AlNbTi$_{2}$(041) surface (space group Cmcm); r²SCAN; surface energy γ 2.21 J m-2
PtICl(31$\bar{4}$2) surface (space group R$\bar{3}$m); r²SCAN+rVV10; surface energy γ 0.15 J m-2
Ga$_{4}$As$_{3}$P(310) surface (space group P$\bar{4}$3m); r²SCAN; surface energy γ 0.93 J m-2
GaPtZr(201) surface (space group Pnma); r²SCAN; surface energy γ 1.78 J m-2